Within transition-state theory with Eckart tunneling on ωB97M-V//ωB97X-D3(BJ), the reaction of Al(CH₃)₃ with Si₂Cl₆ to form Al(SiCl₃)(CH₃)₂ and SiCl₃CH₃ in the gas phase (remark: not checked against measurements) is found to have a log10(k∞/cm³ molecule⁻¹ s⁻¹) at 100 °C of -28.7, a log10(k∞/cm³ molecule⁻¹ s⁻¹) at 200 °C of -25.9, a log10(k∞/cm³ molecule⁻¹ s⁻¹) at 300 °C of -24.0 and a log10(k∞/cm³ molecule⁻¹ s⁻¹) at 400 °C of -22.7.
Within HSE06, Al replacing Ga, plus added F, near the interface of an amorphous HfO₂ layer on amorphous InGaZnO₄ (in the amorphous InGaZnO₄, 1.0 Å away from interface 1) (remark: one site in one model; not checked against measurements) is found to have an energy required to remove the F atom to a free atom, with the Fermi level at the CBM of amorphous InGaZnO₄ of 2.96 eV.
Within DD-RSH-CAM, ruthenium substituting for magnesium (Ru_Mg) in ordered Mg₀.₇₅Cd₀.₂₅Te [P4̄3m] (ordered alloy) (remark: spin-orbit coupling matters here, and is left out; less sure for a partly filled d or f shell; a charge may not be stable) is found to have a trap level Et − Ev (2+/+) of 0.04 eV and a trap depth Ec − Et (2+/+) of 3.32 eV.
Within PBEsol on HSE06 geometries, Mg on Ga's site next to a vacancy of As in zinc-blende GaAs [F-43m] (charge +1, spin 1/2, about C3v symmetry) (remark: this charge is never the stable one; not fully relaxed) is found to have a total arsenic spin population of 0.25 electrons, a total gallium spin population of 0.63 electrons and a total magnesium spin population of 0.13 electrons.